[HISS] interstitial C near the interface of SiO2 on 4H-SiC(11-20), 1.3 Å into the amorphous SiO2 from interface 2, bonded to 1 C + 1 H + 1 O + 1 Si at charge +2, bonded to 1 O + 2 Si at charge -2 (remark: one site in one model; the defect moves or rebonds away from this site; the same calculation in HSE06 missed its lab check): Fermi level above the 4H-SiC VBM at which charge states +2 and 0 have equal formation energy = 1.07 eV
[DFT (r2SCAN)] C substituting for Si close to the interface between Al2O3 and 4H-SiC(0001), in 4H-SiC, 0.6 Å from C-face Al2O3/4H-SiC(000-1) interface 2, site coordinated by 4 C (remark: one site in one model; includes a wider rearrangement of the stack; not converged with the cell's size; the same calculation in HSE06 missed its lab check): Fermi level above the 4H-SiC VBM at which charge states -1 and -2 have equal formation energy = 2.48 eV